Au2Te2S (space group C2/m) was studied in PBEsol, where its formation enthalpy equals 0.04 eV/atom.

barium gallate (space group I41/a) was studied in SevenNet-l3i5 (machine-learned potential), where its formation enthalpy equals -1.91 eV/atom.

Within vdW-DF-cx, H1 Se1 Te1 Y1 (space group Pm) is found to have a formation enthalpy of -1.02 eV/atom.

C2 Sr1 Ti2 (space group I4/mmm) was studied in r2SCAN, where its formation enthalpy equals -0.36 eV/atom.

Ga1 Hf3 (space group Pm-3n) was studied in MS-B86bl, where its formation enthalpy equals -0.24 eV/atom.

Na4AuI2Cl (space group P2/m) was studied in r2SCAN+D4, where its formation enthalpy equals -1.34 eV/atom.

Cr1 O3 Zn1 (space group R-3) was studied in r2SCAN, where its formation enthalpy equals -1.90 eV/atom.

Within LDA, O6 Sc2 Ti1 Zn1 (space group R-3) is found to have a formation enthalpy of -3.27 eV/atom.

Within MACE-MPA-0 (machine-learned potential), NaLi2As (space group R3m) is found to have a formation enthalpy of -0.56 eV/atom.

Ag3 Au5 (space group Amm2) was studied in PBEsol, where its formation enthalpy equals -0.04 eV/atom.

Within r2SCAN, Cl4 Cu1 Li3 (space group R3m) is found to have a formation enthalpy of -1.69 eV/atom.

Within MS2, ordered Al0.5Ga1.5PBi (space group C2) (remark: doubtful: it includes the strain energy of another functional's geometry) is found to have a formation enthalpy of -0.17 eV/atom.

Ag3 In2 Pd1 Zr2 (space group P-4m2) was studied in PBEsol, where its formation enthalpy equals -0.34 eV/atom.

InAl2P2N (space group Imm2) was studied in PET-OMat-S+D3(BJ) (machine-learned potential), where its formation enthalpy equals -0.55 eV/atom.

Ca1 Ge1 H1 In1 (space group P3m1) was studied in PET-MAD-S 1.6 (machine-learned potential), where its formation enthalpy equals -0.39 eV/atom.

C1 N2 Ru2 Ti1 (space group P-3m1) was studied in r2SCAN, where its formation enthalpy equals -0.16 eV/atom.

Within LDA, SnHgSe2 (space group R3m) (remark: doubtful: it includes the strain energy of another functional's geometry) is found to have a formation enthalpy of -0.16 eV/atom.

Co2GaGe (space group Fm-3m) was studied in TM, where its formation enthalpy equals -0.32 eV/atom.

Within HSE06, C6 K2 N6 Os1 Zn1 (space group Fm-3m) is found to have a formation enthalpy of -0.17 eV/atom.

BaAu2GaGe (space group I-4m2) was studied in PBEsol, where its formation enthalpy equals -0.55 eV/atom.

Within SOGGA, Ta2V3Mn (space group R-3m) is found to have a formation enthalpy of -0.25 eV/atom.

Within PET-MAD-S 1.6 (machine-learned potential), Au1 Br2 Cl4 Fr2 Sc1 (space group I4/mmm) is found to have a formation enthalpy of -1.90 eV/atom.

Within r2SCAN+rVV10, Se3 Sn1 Te1 W1 (space group P3m1) is found to have a formation enthalpy of -0.21 eV/atom.

Ba1 Ca1 O3 Pt1 (space group C2/m) was studied in vdW-DF2, where its formation enthalpy equals -2.37 eV/atom.